r2SCAN+rVV10 predicts that one H atom on free-standing monolayer h-BN with a four-atom hole (one N and its three neighbours) whose 6 rim atoms are replaced by O (at the transition state for passing through) has a strain energy of the sheet of 0.00 eV and a total magnetic moment of 1 μB.
r2SCAN+rVV10 gives one N atom on free-standing pristine hexagonal bilayer SiO2 (at the transition state for passing through) a strain energy of the sheet of 0.03 eV and a total magnetic moment of 3 μB.
r2SCAN+rVV10 predicts that one Sn atom on free-standing pristine monolayer 1H-WSe2 (at the transition state for passing through) has a distortion energy of the sheet of 7.67 eV.
r2SCAN+rVV10 predicts that one Mo atom on free-standing monolayer h-BN with a Stone-Wales defect (at the transition state for passing through) (remark: the atom heals the defect) has a distortion energy of the sheet of 7.22 eV.
r2SCAN+rVV10 predicts that isolated tantalum atom on a free-standing hexagonal BN monolayer with a single nitrogen vacancy (at the transition state for passing through) has a distortion energy of the sheet of 8.53 eV.
r2SCAN+rVV10 gives Fe adatom on a free-standing h-BN monolayer with a 21.8° 5-7 grain boundary with B-B bonds (at the transition state for passing through) a distortion energy of the sheet of 4.85 eV.
r2SCAN+rVV10 predicts that single Cs atom on freestanding 1H-WS₂ monolayer with one S vacancy in the top S layer (at the transition state for passing through) has a distortion energy of the sheet of 8.92 eV.
r2SCAN+rVV10 predicts that one Nb atom on free-standing graphene with a single C vacancy whose 3 rim atoms are replaced by N (at the transition state for passing through) (remark: the saddle is unconfirmed) has a distortion energy of the sheet of 3.59 eV.
r2SCAN+rVV10 predicts that one indium atom on an unsupported GaS monolayer with one sulfur vacancy on the upper side (at the transition state for passing through) has a distortion energy of the sheet of 4.92 eV.
r2SCAN+rVV10 gives a lone nickel (Ni) atom on free-standing pristine monolayer 1H-MoS₂, lattice stretched 6% in both in-plane directions (at the transition state for passing through) a distortion energy of the sheet of 1.97 eV.
r2SCAN+rVV10 gives one W atom on free-standing monolayer 1H-MoS2 with two neighbouring S vacancies in the upper face (at the transition state for passing through) a distortion energy of the sheet of 4.21 eV.
r2SCAN+rVV10 gives one He atom on free-standing monolayer 1H-MoS2 with one S vacancy in the upper face (at the transition state for passing through) a strain energy of the sheet of 1.10 eV, a total magnetic moment of 0.00 μB, a size of the largest atomic moment that opposes the main one (in its PAW sphere) of 0.39 μB and a size of the largest atomic moment (in its PAW sphere) of 0.48 μB.
r2SCAN+rVV10 predicts that one zirconium atom on free-standing graphene with a double vacancy whose 4 edge atoms are replaced by oxygen (at the transition state for passing through) has a distortion energy of the sheet of 7.94 eV.
r2SCAN+rVV10 predicts that one Ta atom on a perfect, vacancy-free 1H-MoSe₂ ML sheet (freestanding) (at the transition state for passing through) (remark: the top is a crossing of two electronic states; the highest hop lies on one face, not in the crossing) has a distortion energy of the sheet of 1.37 eV.
r2SCAN+rVV10 gives one Li atom on free-standing monolayer 1H-WS2 with two neighbouring empty S columns (at the transition state for passing through) (remark: the top is a crossing of two electronic states) a distortion energy of the sheet of 1.75 eV.
r2SCAN+rVV10 gives a single Fe atom on free-standing graphene with a mono-H-terminated divacancy (4 rim atoms, one H each) (at the transition state for passing through) a distortion energy of the sheet of 1.55 eV.